Crystal  Space group  Theory  Remark  Energy of mixing from ScSeO and LaSeO in the Cmce structure [meV/atom]
LaScSe2O2  Aea2  MACE-MPA-0 (machine-learned potential)  doubtful: the cell and its end members may not have kept one structure  35.99